First-principles data

Within r2SCAN ΔSCF on r2SCAN+rVV10 geometries, a Hf atom (in C13H17HfO; bonded to O and 10 C, and to O of the surface) of the adsorbed product of the step O-H* + Hf(MeCp)2Me(OMe) → O-Hf(MeCp)2(OMe)* + CH4 on surface-hydroxylated m-HfO₂(1̄11) (2.3 OH_t and 2.3 OH_br per nm²) (coverage 0.76 per nm²) (remark: not checked against measurements; the product may have lower forms; less sure for a transition metal in a compound) is found to have a core-level Hf 4f7/2 binding-energy shift (relative to Hf bonded to O and 11 C in gaseous Hf(MeCp)2Me(OMe)) of 0.59 eV, an initial-state part of the Hf 4f7/2 shift (relative to Hf bonded to O and 11 C in gaseous Hf(MeCp)2Me(OMe)) of 1.50 eV and a final-state (screening) part of the Hf 4f7/2 shift (relative to Hf bonded to O and 11 C in gaseous Hf(MeCp)2Me(OMe)) of -0.91 eV.
A Hf atom (in CH3Cl2HfO; bonded to O and 2 Cl, and to 2 O of the surface) of the adsorbed product of the step O-HfCl3* + MeOH → O-HfCl2(OMe)* + HCl (earlier: HfCl4 binds at O-H and loses Cl as HCl) on α-cristobalite SiO2(101) with 4.9 single silanols per nm² (coverage 0.61 per nm²) was studied in r2SCAN ΔSCF on r2SCAN+rVV10 geometries (remark: not checked against measurements; the product may have lower forms; less sure for a transition metal in a compound), where its shift in Hf 4f7/2 core ionisation energy relative to hafnium attached to 4 Cl in HfCl₄ gas equals -1.45 eV, its Hf 4f7/2 CLS in the initial-state approximation, relative to Hf bonded to 4 Cl in an isolated HfCl₄ molecule equals -0.93 eV and its electronic relaxation part of the hafnium 4f7/2 XPS shift, referenced to Hf attached to 4 Cl in HfCl₄ vapour equals -0.52 eV.